{"compound": "gaseous Ni(EtCp)2", "method": "PW6B95-D3(BJ)//ωB97X-D3(BJ)", "remark": "the singlet is spin-contaminated, so the true gap may be twice this", "singlet–triplet gap (ES − ET) [kJ/mol]": 38.4}